[PBEsol ΔSCF on HSE06 geometries] GaN with SiO₂ films on its polar faces, Ga atom (bonded to 1 H at 1.82 Å and 4 N at 1.97 to 2.02 Å; bonded to the added H; 5.8 Å into the GaN from the interface at the Ga face (0001) of GaN) at interstitial H (charge -1; 5.2 Å into the GaN from the interface at the Ga face (0001) of GaN) in a stack (remark: atoms' shifts narrowly missed their lab check; one small model of the interface): shift in the gallium 2p core-electron binding energy from its mean inside the pristine GaN = -0.66 eV, initial-state contribution to the Ga 2p core-level shift relative to the mean line position inside defect-free GaN = -0.63 eV, final-state contribution to the Ga 2p binding-energy shift relative to the mean line inside defect-free GaN = -0.03 eV
[r2SCAN ΔSCF] indium gallium zinc oxide (P2/m, monoclinic), H interstitial defect neighboring the O vacancy, Ga and Zn ordered in rows, charge +1, on the O site with 2 Ga at 1.88 to 2.15 Å and 2 Zn at 1.97 Å, atom: Ga with 1 H at 1.77 Å and 4 O at 1.89 to 2.09 Å, 1.8 Å from the defect (remark: such values missed their lab check, which had only other elements): Ga 2p core-level shift relative to the perfect crystal = 0.58 eV, Ga 2p initial-state CLS vs. defect-free bulk = 0.80 eV, final-state relaxation contribution to the Ga 2p BE shift from the perfect-lattice value = -0.22 eV
[PBEsol ΔSCF on r2SCAN geometries] wurtzite gallium mononitride, Ta-for-Ga substitution, charge +2, atom: Ga with 4 N at 1.92 to 2.03 Å, 3.3 Å from the defect (remark: such values missed their lab check, which had only other elements): Ga 2p core-level shift relative to the perfect crystal = 0.92 eV
[r2SCAN ΔSCF] non-crystalline In–Ga–Zn oxide with [In]:[Ga]:[Zn] = 2:3:1, Ga atom (neighbours O at 1.81 and 1.89 Å; H at 1.58 and 1.62 Å; nearest metal Ga at 3.03 Å; 1.58 Å from the defect) at an O vacancy holding two H (charge 0; as two H on metals; the missing O was bonded to 2 In, 1 Ga and 1 Zn; nearest metals In at 1.8 Å, Ga at 2.1 Å, Zn at 2.4 Å, In at 2.4 Å and In at 3.4 Å) (remark: not checked against measurements; a learned potential made the glass): Ga 2p XPS binding energy shift vs. the mean over Ga atoms in the defect-free film = -0.11 eV
[HSE06 ΔSCF] amorphous HfO₂ film on amorphous InGa₃Zn₂O₈, Ga atom (bonded to 5 O at 1.83 to 2.11 Å; 2.2 Å from the defect's centre; 2.5 Å into the amorphous InGa3Zn2O8 from the interface) at an O vacancy (charge +2; 2.5 Å into the amorphous InGa3Zn2O8 from the interface) in a stack (remark: atoms' shifts narrowly missed their lab check; one small model of the interface; includes a wider rearrangement of the stack): Ga 2p CLS vs. mean BE inside defect-free a-InGa₃Zn₂O₈ = 0.22 eV
[HSE06 ΔSCF on r2SCAN geometries] beta-gallium sesquioxide, interstitial Ga neighboring an Al-for-Ga substitution, charge +1, on the Ga site with 4 O at 1.84 to 1.87 Å, atom: Ga with 4 O at 1.95 to 2.05 Å, 1 Ga at 2.26 Å and 1 Al at 2.60 Å, part of the defect (remark: such values missed their lab check, which had only other elements): ΔEB(Ga 2p) relative to the perfect-crystal Ga site average = -0.40 eV
[LAK ΔSCF on r2SCAN geometries] non-crystalline In–Ga–Zn oxide with [In]:[Ga]:[Zn] = 3:1:2, metal atom (of those within 4 Å) whose 1s level changes most at interstitial H (charge +1) (remark: not checked against measurements; a learned potential made the glass; without the cell's charged background, about 0.2 eV higher per unit of positive charge; some sites aren't minima in HSE06; some sites include a lasting rearrangement of the glass): avg. ΔBE(Ga 2p) (6 Ga sites, vs. mean Ga BE of the defect-free film) = 0.02 eV, lowest Ga 2p chemical shift from the mean gallium binding energy in the defect-free film (6 sites where the atom is gallium) = -0.50 eV, XPS binding-energy shift of Ga 2p from the gallium average in the defect-free film (highest value among 6 sites where the probed atom is Ga) = 0.61 eV, avg. ΔBE(In 3d) (10 In sites, vs. mean In BE of the defect-free film) = 0.10 eV, lowest In 3d chemical shift from the mean indium binding energy in the defect-free film (10 sites where the atom is indium) = -0.36 eV, XPS binding-energy shift of In 3d from the indium average in the defect-free film (highest value among 10 sites where the probed atom is In) = 0.40 eV
[LAK ΔSCF on r2SCAN geometries] amorphous oxide of In and Ga in the atomic ratio 1:2, Ga atom (neighbours O at 1.80, 1.83, 1.87 and 1.92 Å; nearest metal Ga at 2.93 Å; 1.91 Å from the defect) at an O vacancy (charge +2; the missing O was bonded to 1 In and 2 Ga; nearest metals Ga at 1.7 Å, Ga at 1.9 Å, In at 2.2 Å, In at 3.2 Å and Ga at 3.5 Å) (remark: not checked against measurements; a learned potential made the glass; without the cell's charged background, about 0.2 eV higher per unit of positive charge): Ga 2p XPS binding energy shift vs. the mean over Ga atoms in the defect-free film = 0.35 eV